At the DFT (PBEsol) level, Ga₃As₂N (I4̄m2) (remark: doubtful: the cell and its end members may not have kept one structure) shows a GaN–GaAs mixing energy (F4̄3m endmembers as reference) of 255.6 meV/atom.